Simulation summary

RbCrP2S7 (C2, no. 5) by r2SCAN meta-GGA -> average spin moment per Cr atom including induced moments 3 μB